Relaxed structures from a DFT study of Be on In's site at the In core of the perfect 60° dislocation in InP (F-43m)

They can include metastable forms and reference structures, such as a clean host or a free molecule. Learned potentials proposed many of the starting structures, and made any amorphous part.

Carriers that the clean core traps (288 In and 288 P atoms, charge +1, net moment 1 μB), relaxed in r2SCAN:
576
Lattice="19.6787 -20.5315 -0.9592 23.5939 20.5315 0.4259 0 0 16.707" pbc="T T T"
P 23.932 -3.847 -0.056
In 19.053 -2.974 -0.06
In 26.343 -2.989 -0.052
P 16.708 -3.877 0.047
P 21.711 -7.255 0.128
P 29.09 -7.187 0.141
In 24.117 -6.408 0.095
P 31.576 -3.566 0.094
P 21.516 -17.532 0.208
In 23.97 -16.654 0.199
P 24.137 -14.088 0.223
In 26.581 -13.255 0.229
P 26.643 -10.669 0.194
In 21.778 -9.815 0.202
In 29.077 -9.8 0.22
In 16.907 -6.419 0.211
In 31.517 -6.222 0.195
P 11.421 -0.666 0.202
In 16.809 -16.682 0.268
P 16.951 -14.128 0.336
In 19.345 -13.24 0.262
P 19.379 -10.683 0.262
In 14.624 -9.856 0.397
P 14.553 -7.325 0.406
In 34.205 -2.891 0.409
P 12.245 -10.716 0.533
In 12.059 -3.12 0.451
In 9.821 -6.634 0.638
P 42.146 -0.466 0.581
In 37.479 0.435 0.614
P 35.008 -0.416 0.693
P 7.406 -7.338 0.762
P 9.796 -4.142 0.795
P 38.005 2.956 0.768
In 5.352 -2.936 0.922
In 33.449 4.064 0.941
In 35.859 7.299 0.888
P 33.441 6.57 1.001
P 6.048 -0.448 1.127
In 8.567 0.396 1.136
In 1.323 0.467 1.099
P 31.091 3.183 1.068
In 31.013 10.677 1.104
P 9.214 2.901 1.189
In 28.659 7.348 1.174
P 28.616 9.872 1.206
In 11.793 3.625 1.291
P 11.773 6.263 1.264
P 26.31 6.42 1.303
In 14.19 7.218 1.325
P 14.208 9.831 1.26
P 21.485 9.812 1.342
In 16.646 10.676 1.327
In 23.883 10.691 1.306
P 23.949 13.248 1.344
P 16.725 13.259 1.328
In 26.342 14.149 1.294
In 26.447 3.876 1.357
P 19.115 6.391 1.385
In 21.52 7.251 1.371
In 19.172 14.094 1.366
P 19.402 16.657 1.434
P 26.542 16.7 1.389
In 21.86 17.547 1.435
P 14.913 -0.545 1.511
P 16.857 2.96 1.452
P 24.106 2.958 1.471
In 19.268 3.828 1.477
In 17.267 0.412 1.644
P 22.158 -0.463 1.729
P 29.319 -0.42 1.716
In 24.524 0.426 1.715
P 20.28 -3.848 2.048
In 22.664 -2.989 2.007
In 31.425 0.855 2.013
P 27.678 -3.803 2.072
In 15.504 -3.004 2.118
In 30.119 -2.894 2.12
P 25.374 -7.243 2.195
In 20.488 -6.401 2.21
In 27.796 -6.38 2.212
P 17.938 -17.57 2.348
In 20.354 -16.658 2.302
P 20.523 -14.1 2.345
In 22.938 -13.23 2.312
P 22.991 -10.665 2.291
P 30.277 -10.72 2.322
In 25.412 -9.817 2.275
P 18.109 -7.273 2.299
P 32.73 -7.159 2.307
In 15.807 -13.239 2.436
In 18.189 -9.822 2.355
P 15.809 -10.7 2.473
In 13.362 -6.499 2.508
In 35.202 -6.387 2.454
P 13.227 -3.974 2.516
P 35.392 -3.808 2.505
In 11.049 -9.92 2.638
In 37.91 -2.992 2.567
P 11.014 -7.411 2.708
P 38.57 -0.486 2.697
In 41.022 0.432 2.675
In 34.049 0.68 2.82
In 6.279 -6.45 2.868
In 8.765 -3.196 2.911
In 36.951 3.918 2.87
P 6.365 -3.912 2.992
P 34.558 3.161 3.006
P 37.014 6.445 2.962
In 32.258 7.37 3.105
P 2.455 -0.429 3.183
In 4.919 0.469 3.21
P 5.478 2.996 3.245
In 29.917 4.045 3.17
P 29.868 6.553 3.249
P 32.217 9.883 3.176
P 9.531 -0.748 3.254
In 7.983 3.802 3.272
P 8.104 6.384 3.282
In 10.566 7.194 3.338
In 13.004 10.75 3.334
In 27.442 10.722 3.306
P 13.139 2.863 3.408
P 15.453 6.379 3.43
In 25.113 7.278 3.396
P 17.862 9.814 3.42
P 25.065 9.828 3.388
In 20.283 10.668 3.431
P 27.476 13.26 3.37
In 22.779 14.112 3.44
In 13.595 0.307 3.496
P 27.645 3.009 3.452
In 15.564 3.797 3.51
In 22.897 3.84 3.547
P 22.734 6.394 3.462
In 17.878 7.24 3.464
P 20.363 13.233 3.452
P 23.008 16.67 3.516
In 25.428 17.588 3.488
P 20.515 2.967 3.584
P 18.537 -0.456 3.774
P 25.758 -0.471 3.838
In 20.915 0.425 3.784
In 28.077 0.498 3.766
P 23.932 -3.847 4.12
In 19.054 -2.974 4.117
In 26.344 -2.989 4.125
P 16.709 -3.877 4.224
P 21.711 -7.255 4.304
P 29.09 -7.188 4.318
In 24.117 -6.408 4.272
P 31.575 -3.567 4.271
P 21.516 -17.532 4.384
In 16.809 -16.682 4.445
In 23.97 -16.654 4.376
P 24.137 -14.088 4.399
In 26.581 -13.255 4.406
In 19.344 -13.24 4.439
P 19.379 -10.683 4.439
P 26.643 -10.669 4.37
In 21.778 -9.816 4.378
In 29.077 -9.8 4.397
In 16.908 -6.419 4.388
In 31.517 -6.222 4.371
P 11.421 -0.677 4.355
P 16.951 -14.128 4.513
In 14.624 -9.856 4.574
P 14.553 -7.324 4.584
In 12.058 -3.13 4.627
In 34.203 -2.89 4.586
P 12.245 -10.717 4.71
In 9.821 -6.637 4.815
P 42.147 -0.466 4.757
In 37.474 0.436 4.791
P 7.405 -7.339 4.939
P 35 -0.413 4.87
P 38.004 2.956 4.945
P 9.793 -4.146 4.972
In 5.351 -2.936 5.099
In 33.45 4.063 5.117
In 35.859 7.298 5.065
P 31.092 3.181 5.246
P 33.442 6.569 5.177
P 6.045 -0.448 5.302
In 8.563 0.396 5.315
In 1.324 0.467 5.276
In 31.013 10.676 5.281
P 9.214 2.901 5.365
P 11.773 6.264 5.441
In 28.659 7.348 5.351
P 14.208 9.831 5.437
P 28.616 9.872 5.382
In 11.792 3.627 5.47
In 26.447 3.876 5.535
P 26.31 6.42 5.48
In 14.19 7.218 5.502
In 21.52 7.251 5.547
P 21.485 9.812 5.519
In 16.646 10.676 5.503
In 23.883 10.691 5.483
P 23.948 13.248 5.52
P 16.725 13.259 5.505
In 19.172 14.094 5.543
In 26.341 14.149 5.471
P 16.857 2.96 5.63
P 24.106 2.958 5.648
P 19.115 6.391 5.562
P 19.402 16.656 5.61
P 26.541 16.7 5.565
In 21.86 17.546 5.612
P 14.912 -0.544 5.688
In 19.268 3.828 5.654
In 17.268 0.412 5.82
P 22.158 -0.463 5.906
P 29.319 -0.42 5.894
In 24.524 0.426 5.891
P 20.28 -3.848 6.225
P 27.678 -3.803 6.249
In 22.664 -2.989 6.184
In 31.422 0.857 6.203
In 15.503 -3.005 6.294
In 30.119 -2.894 6.297
P 25.374 -7.243 6.372
In 20.489 -6.401 6.387
In 27.796 -6.38 6.389
P 17.937 -17.571 6.524
In 20.354 -16.658 6.478
P 20.523 -14.1 6.522
In 22.938 -13.23 6.489
P 22.991 -10.665 6.468
P 30.277 -10.72 6.499
In 18.189 -9.822 6.532
In 25.412 -9.817 6.452
P 18.109 -7.273 6.476
P 32.73 -7.159 6.483
In 15.807 -13.238 6.612
In 35.203 -6.386 6.631
P 15.809 -10.699 6.65
In 13.361 -6.498 6.686
P 13.226 -3.972 6.695
P 35.392 -3.808 6.681
In 37.91 -2.992 6.743
In 11.049 -9.92 6.815
P 11.014 -7.411 6.886
P 38.569 -0.485 6.872
In 41.021 0.432 6.851
In 6.279 -6.451 7.045
In 34.05 0.682 7.002
In 36.952 3.919 7.047
In 8.763 -3.198 7.088
P 37.014 6.445 7.139
P 6.363 -3.913 7.169
P 34.559 3.163 7.184
In 29.916 4.046 7.347
In 32.258 7.37 7.282
P 9.522 -0.749 7.428
P 2.455 -0.429 7.36
In 4.92 0.469 7.388
P 5.478 2.996 7.422
In 7.984 3.801 7.449
P 29.867 6.554 7.426
P 32.217 9.882 7.353
P 8.104 6.384 7.458
In 10.566 7.195 7.515
In 13.004 10.75 7.511
In 27.442 10.721 7.483
P 27.476 13.26 7.546
P 13.139 2.862 7.585
P 27.645 3.009 7.629
P 15.453 6.378 7.607
P 22.734 6.394 7.638
In 17.878 7.239 7.641
In 25.113 7.278 7.573
P 17.862 9.814 7.597
P 25.065 9.828 7.564
In 20.283 10.668 7.608
P 20.362 13.233 7.629
In 22.779 14.112 7.617
In 13.592 0.305 7.672
In 15.564 3.797 7.687
In 22.897 3.84 7.724
P 23.008 16.669 7.693
In 25.428 17.588 7.666
P 20.515 2.967 7.761
In 28.075 0.498 7.944
P 18.537 -0.456 7.95
P 25.757 -0.472 8.015
In 20.915 0.425 7.96
P 23.932 -3.847 8.297
In 19.054 -2.974 8.294
In 26.344 -2.989 8.302
In 24.117 -6.408 8.448
P 16.709 -3.877 8.4
P 31.575 -3.566 8.448
P 26.643 -10.67 8.547
P 21.711 -7.255 8.481
P 29.09 -7.188 8.495
In 31.517 -6.222 8.548
P 11.415 -0.675 8.529
P 21.516 -17.532 8.561
In 16.809 -16.682 8.622
In 23.97 -16.654 8.553
P 24.137 -14.089 8.576
In 26.581 -13.255 8.583
In 19.344 -13.24 8.616
P 19.379 -10.683 8.616
In 21.778 -9.816 8.555
In 29.077 -9.8 8.574
In 16.907 -6.42 8.565
P 16.951 -14.128 8.69
In 14.624 -9.855 8.751
P 14.553 -7.324 8.762
In 12.055 -3.128 8.805
In 34.204 -2.89 8.762
P 12.245 -10.716 8.887
P 42.146 -0.466 8.934
In 9.82 -6.637 8.992
P 35.004 -0.415 9.047
In 37.476 0.436 8.968
P 7.404 -7.339 9.116
P 9.791 -4.145 9.149
P 38.004 2.956 9.122
In 35.859 7.299 9.242
In 5.351 -2.937 9.277
In 33.45 4.064 9.294
P 31.092 3.182 9.422
P 33.442 6.57 9.355
P 6.045 -0.448 9.48
In 8.564 0.395 9.491
In 1.324 0.467 9.453
P 9.214 2.901 9.542
In 28.659 7.348 9.528
In 31.013 10.676 9.458
In 11.792 3.626 9.648
P 11.773 6.264 9.617
P 14.208 9.831 9.614
P 28.616 9.872 9.559
In 26.341 14.149 9.648
In 26.447 3.876 9.711
P 19.115 6.391 9.739
P 26.31 6.42 9.657
In 14.19 7.218 9.68
In 21.52 7.251 9.724
P 21.485 9.812 9.695
In 16.646 10.676 9.68
In 23.883 10.691 9.66
P 23.949 13.248 9.697
P 16.725 13.259 9.682
In 19.172 14.094 9.72
P 26.541 16.7 9.743
P 16.857 2.96 9.806
P 24.106 2.958 9.824
In 19.267 3.828 9.831
P 19.402 16.657 9.787
In 21.86 17.547 9.789
P 14.91 -0.544 9.863
In 17.266 0.412 9.996
P 22.158 -0.463 10.083
P 29.319 -0.42 10.07
In 24.524 0.426 10.069
P 20.28 -3.848 10.402
P 27.678 -3.803 10.426
In 22.663 -2.989 10.36
In 31.424 0.856 10.374
P 25.374 -7.244 10.548
In 15.501 -3.006 10.47
In 30.119 -2.894 10.474
P 22.991 -10.665 10.645
In 25.412 -9.818 10.628
In 20.488 -6.401 10.564
In 27.796 -6.38 10.566
P 17.938 -17.571 10.701
In 20.355 -16.658 10.655
P 20.523 -14.1 10.698
In 22.939 -13.23 10.665
P 30.277 -10.72 10.676
In 18.19 -9.822 10.709
P 18.109 -7.273 10.653
P 32.73 -7.159 10.66
In 15.807 -13.238 10.789
P 15.809 -10.699 10.827
In 35.202 -6.386 10.808
In 13.361 -6.495 10.863
P 13.224 -3.97 10.872
P 35.392 -3.808 10.858
In 37.91 -2.992 10.92
In 11.049 -9.919 10.992
P 38.569 -0.485 11.05
In 41.021 0.432 11.029
P 11.014 -7.41 11.063
In 6.28 -6.449 11.222
In 34.05 0.681 11.177
In 36.951 3.919 11.223
P 6.366 -3.912 11.346
In 8.766 -3.192 11.266
P 37.014 6.445 11.315
P 34.559 3.163 11.36
P 2.455 -0.429 11.537
In 29.917 4.045 11.523
In 32.258 7.37 11.459
P 32.217 9.883 11.53
P 9.531 -0.745 11.604
In 4.92 0.468 11.567
P 5.478 2.996 11.599
In 7.984 3.801 11.626
P 8.104 6.383 11.635
P 29.868 6.553 11.603
In 10.566 7.195 11.692
In 25.113 7.279 11.749
P 25.065 9.828 11.741
In 13.004 10.75 11.687
In 27.442 10.722 11.66
P 27.477 13.261 11.723
In 13.584 0.296 11.846
P 13.139 2.859 11.761
P 27.645 3.009 11.805
P 15.452 6.377 11.784
P 22.734 6.394 11.815
In 17.878 7.239 11.818
P 17.862 9.813 11.774
In 20.283 10.668 11.785
P 20.363 13.233 11.805
In 22.779 14.112 11.794
In 25.428 17.588 11.843
P 20.515 2.967 11.938
In 15.562 3.795 11.864
In 22.896 3.84 11.901
P 23.009 16.67 11.869
P 18.536 -0.456 12.127
In 20.913 0.425 12.136
In 28.076 0.499 12.12
P 25.757 -0.471 12.191
P 23.932 -3.847 12.474
In 19.053 -2.974 12.47
In 26.344 -2.989 12.479
In 24.117 -6.408 12.625
P 16.708 -3.877 12.576
P 31.575 -3.567 12.625
P 21.517 -17.532 12.738
In 23.971 -16.654 12.729
P 26.643 -10.67 12.724
In 21.778 -9.816 12.732
P 21.711 -7.255 12.658
P 29.09 -7.188 12.671
In 16.907 -6.419 12.741
In 31.517 -6.222 12.725
P 11.415 -0.664 12.73
In 16.809 -16.682 12.799
P 24.137 -14.089 12.753
In 26.581 -13.255 12.759
In 19.344 -13.24 12.792
P 19.379 -10.683 12.793
In 29.077 -9.8 12.751
P 16.951 -14.128 12.867
In 14.624 -9.855 12.927
P 14.553 -7.324 12.938
In 34.203 -2.89 12.939
In 12.057 -3.117 12.983
P 12.245 -10.716 13.064
P 42.147 -0.466 13.11
In 37.475 0.436 13.145
In 9.821 -6.633 13.169
P 35.001 -0.413 13.225
P 7.406 -7.338 13.292
P 9.795 -4.142 13.326
P 38.004 2.956 13.299
In 35.859 7.299 13.419
In 5.352 -2.936 13.454
In 33.45 4.064 13.471
P 33.442 6.569 13.531
In 1.324 0.467 13.629
P 31.093 3.18 13.599
In 31.013 10.677 13.634
P 6.047 -0.449 13.658
In 8.567 0.395 13.665
P 9.214 2.901 13.719
In 28.659 7.349 13.704
P 28.616 9.873 13.736
In 11.793 3.624 13.822
P 11.773 6.263 13.794
P 26.31 6.42 13.834
P 14.208 9.831 13.791
In 23.883 10.691 13.836
In 26.342 14.149 13.824
In 26.447 3.876 13.888
P 19.115 6.391 13.915
In 14.19 7.218 13.856
In 21.52 7.251 13.901
P 21.485 9.812 13.872
In 16.646 10.676 13.857
P 23.949 13.248 13.874
P 16.726 13.259 13.858
In 19.173 14.094 13.897
P 26.542 16.7 13.92
P 14.912 -0.545 14.04
P 16.857 2.96 13.983
P 24.106 2.958 14.001
In 19.267 3.828 14.007
P 19.402 16.656 13.964
In 21.86 17.546 13.966
P 29.32 -0.42 14.247
In 17.265 0.411 14.174
In 24.523 0.426 14.245
P 22.157 -0.463 14.259
In 22.663 -2.989 14.537
P 20.279 -3.848 14.578
P 27.678 -3.803 14.603
In 15.502 -3.005 14.647
In 31.423 0.857 14.56
P 25.374 -7.243 14.725
In 20.488 -6.401 14.74
In 27.796 -6.38 14.742
In 30.119 -2.894 14.651
In 20.355 -16.658 14.832
In 22.939 -13.23 14.842
P 22.991 -10.665 14.821
In 25.412 -9.817 14.805
P 18.108 -7.273 14.829
P 32.73 -7.159 14.837
P 17.938 -17.57 14.878
P 20.523 -14.1 14.875
P 30.277 -10.72 14.853
In 18.189 -9.822 14.885
In 15.807 -13.238 14.966
P 15.809 -10.7 15.003
In 13.361 -6.496 15.039
In 35.203 -6.387 14.984
P 13.225 -3.971 15.048
P 35.392 -3.809 15.034
In 37.911 -2.992 15.097
In 11.049 -9.919 15.168
P 11.014 -7.409 15.239
P 38.571 -0.486 15.225
In 41.023 0.432 15.205
In 6.28 -6.449 15.399
In 8.768 -3.19 15.442
In 34.052 0.682 15.357
In 36.952 3.919 15.4
P 6.368 -3.911 15.523
P 34.559 3.163 15.538
P 37.014 6.445 15.492
In 32.258 7.37 15.635
P 2.455 -0.429 15.714
In 4.92 0.468 15.742
In 29.916 4.047 15.698
P 32.217 9.883 15.706
P 9.539 -0.744 15.784
P 5.478 2.996 15.776
In 7.984 3.801 15.802
P 8.104 6.383 15.812
P 29.867 6.554 15.779
In 27.443 10.722 15.837
P 13.139 2.859 15.937
In 10.566 7.194 15.868
In 25.113 7.279 15.926
P 25.066 9.828 15.918
In 13.004 10.75 15.864
P 27.477 13.261 15.9
In 13.586 0.298 16.023
P 27.645 3.009 15.982
In 15.562 3.796 16.04
P 15.453 6.378 15.961
P 22.734 6.394 15.992
In 17.878 7.239 15.994
P 17.862 9.813 15.951
In 20.283 10.668 15.962
P 20.363 13.233 15.982
In 22.779 14.112 15.97
P 23.009 16.67 16.046
In 25.428 17.589 16.019
P 20.515 2.967 16.114
In 22.896 3.84 16.077
P 18.537 -0.456 16.304
In 20.914 0.425 16.314
In 28.075 0.498 16.297
P 25.756 -0.472 16.368
